First-principles data

C5H6(ad) → C5H5(ad) + H(ad) on the (111) facet of Rh was studied in harmonic transition-state theory on rev-vdW-DF2 (remark: this method missed its lab check on barriers), where its log10 of the forward rate constant in s⁻¹ at 200 °C equals 11.3, its log10 of the forward rate constant in s⁻¹ at 300 °C equals 11.6, its log10 of the forward rate constant in s⁻¹ at 400 °C equals 11.9, its log10 of the reverse rate constant in s⁻¹ at 300 °C, per site at unit coverages equals 5.1 and its log10 of the reaction probability per incident gas molecule at 300 °C equals 0.0.

Within r2SCAN+SOC, K2Mg5Sn3 [I4/mmm] (r2SCAN lattice parameters and atomic positions) is found to have a ballistic conductance per unit area across the (001) plane of 0.0167 ×10¹⁵ S/m², a ballistic conductance per unit area across the (100) plane of 0.0825 ×10¹⁵ S/m², a ballistic conductance per unit area across the (110) plane of 0.0855 ×10¹⁵ S/m², a ballistic conductance per unit area across the (101) plane of 0.0809 ×10¹⁵ S/m² and a ballistic conductance per unit area across the (111) plane of 0.0846 ×10¹⁵ S/m².

An O atom (bonded to 1 In and 2 Ga; 3.66 Å from the defect) at interstitial H (charge -1; as a hydroxyl; nearest metals Ga at 2.4 Å, In at 2.6 Å, Zn at 2.9 Å, Ga at 3.1 Å and Ga at 3.3 Å) in amorphous In-Ga-Zn oxide (In:Ga:Zn = 1:1:2) was studied in r²SCAN (remark: such values missed their lab check; a learned potential made the glass; metals trap two of the electrons, and in HSE06 such forms are almost never as stable as charge +1; includes a lasting rearrangement of the glass), where its ¹⁷O quadrupolar coupling constant C_Q equals 5.52 MHz and its electric field gradient asymmetry parameter equals 0.30.

Within rev-vdW-DF2//r2SCAN+rVV10, the reaction HCl(g) → HCl(surface, split or whole) on initially clean rutile TiO2(110) with 7.8 adsorbed HCl molecules per nm² (in-plane supercell area: 1.15 nm2) (remark: not checked against measurements; a rebuilt layer, which a real surface needn't reach; sensitive to the slab's thickness) is found to have an integral reaction energy at this coverage, averaged from zero coverage of -0.78 eV and a mean differential reaction energy over the coverage step from 5.2 per nm² to this coverage of -0.29 eV.